Simulation summary

Within optB88-vdW//rev-vdW-DF2, the reaction Mo((CH3)3CN)2(N(CH3)2)2* → Mo(CH3C(CH2)(CH3)N)((CH3)3CN)(N(CH3)2)2* + H* on Mo(321) (remark: the same calculation in rev-vdW-DF2 missed its lab check) is found to have a reaction barrier measured from the adsorbed reactant of 0.62 eV and a TS energy vs. gas-phase reactant of -4.05 eV.
Within optB88-vdW//rev-vdW-DF2, the reaction Ni(acac)* → Ni* + acac* on Ni/Si-terminated NiSi(111) (acac: acetylacetonate) (remark: the same calculation in rev-vdW-DF2 missed its lab check; the barrier may be far too high, as the path may not begin at the reactant's lowest pose) is found to have a reaction barrier measured from the adsorbed reactant of 0.73 eV.
the dissociation of adsorbed Al(CH3)F2 into adsorbed Al(CH3)F and F on Rh(211) was studied in rev-vdW-DF2 (remark: this method missed its lab check), where its reaction barrier measured from the adsorbed reactant equals 0.98 eV and its TS energy vs. gas-phase reactant equals -0.88 eV.
Within rev-vdW-DF2, the reaction SiI2CH3* → SiICH3* + I* on Si-terminated Mo3Si(110) (remark: this method missed its lab check) is found to have a reaction barrier measured from the adsorbed reactant of 0.18 eV.